- amorphous In2O3, In atom (with a share of the trapped electrons; neighbours O at 2.15, 2.20, 2.20, 2.27 and 2.37 Å; nearest metal In at 2.82 Å; 2.1 Å from the defect) at an O vacancy with one H 2.6 Å away (charge -1; as H on metal; the missing O was bonded to 4 In; the metals nearest to the vacant site are In at 1.8 Å, In at 2.1 Å, In at 2.3 Å, In at 3.0 Å and In at 3.9 Å): LAK ΔSCF on r²SCAN geometries (remark: not checked against measurements; a learned potential made the glass; it may ionize in a larger cell; metals trap two of the electrons, and in HSE06 such forms are almost never as stable as charge +1; without the cell's charged background, about 0.2 eV higher per unit of positive charge) core-level In 3d binding-energy shift (relative to its element's mean in the defect-free film) -0.13 eV
- amorphous InGaZnO4 of low density (4.75 g/cm³), In atom (with a share of the trapped electrons; neighbours O at 2.12, 2.13, 2.25, 2.28 and 2.37 Å; nearest metal In at 2.80 Å; 2.38 Å from the defect) at an O vacancy with one H 3.0 Å away (charge -1; as H on metal; the missing O was bonded to 2 In and 1 Zn; the metals nearest to the vacant site are In at 1.4 Å, In at 2.4 Å, Zn at 2.6 Å, Ga at 3.1 Å and In at 3.7 Å): LAK ΔSCF on r²SCAN geometries (remark: not checked against measurements; a learned potential made the glass; metals trap two of the electrons, and in HSE06 such forms are almost never as stable as charge +1; without the cell's charged background, about 0.2 eV higher per unit of positive charge) core-level In 3d binding-energy shift (relative to its element's mean in the defect-free film) -0.29 eV